Simulation summary

Compound	Case	Functional	Remark	Core-level N 1s binding-energy shift (relative to N bonded to 2 C and Ta in gaseous Ta(NMe2)5, a mean over 5 such atoms) [eV]
bare Si(100) in the p(2×2) buckled-dimer reconstruction	N atom (bonded to 2 C and Ta; one of 3 alike) of intact adsorbed Ta(NMe2)5, coverage 0.85 per nm²	PBEsol ΔSCF on r2SCAN+rVV10 geometries	not checked against measurements; partly dissociated, with a bond stretched by over 18%; at best metastable, as a reacted form is lower; less sure, as electrons probably drifted into a level that the hole pulls down	1.80